Calculated properties

distorted infinite-layer CaFeO2 / r2SCAN+U (remark: without scattering by spins) / lattice thermal conductivity along a at 300 K by the Boltzmann equation in r2SCAN+U 9.94 W/(m K) / lattice thermal conductivity along b at 300 K by the Boltzmann equation in r2SCAN+U 9.94 W/(m K) / lattice thermal conductivity along c at 300 K by the Boltzmann equation in r2SCAN+U 6.17 W/(m K) / lattice thermal conductivity in its best direction at 300 K by the Boltzmann equation in r2SCAN+U 9.94 W/(m K) / mean lattice thermal conductivity with one isotope of each element at 300 K by the Boltzmann equation in r2SCAN+U 8.74 W/(m K)
Li2BiNi3O8 (R-3, No. 148) / r2SCAN+U (remark: without scattering by spins) / lattice thermal conductivity along a at 300 K by the Boltzmann equation in r2SCAN+U 9.94 W/(m K) / lattice thermal conductivity along b at 300 K by the Boltzmann equation in r2SCAN+U 9.94 W/(m K) / lattice thermal conductivity along c at 300 K by the Boltzmann equation in r2SCAN+U 11.10 W/(m K) / lattice thermal conductivity in its best direction at 300 K by the Boltzmann equation in r2SCAN+U 11.10 W/(m K) / mean lattice thermal conductivity with one isotope of each element at 300 K by the Boltzmann equation in r2SCAN+U 10.42 W/(m K)